First-principles data

Li4Mo3O11 (space group C2) by r2SCAN -> mean atomic volume 16.8 Å³ per atom
monoclinic Nd2O2(O2) (space group C2/m, No. 12) by r2SCAN -> mean atomic volume 14.6 Å³ per atom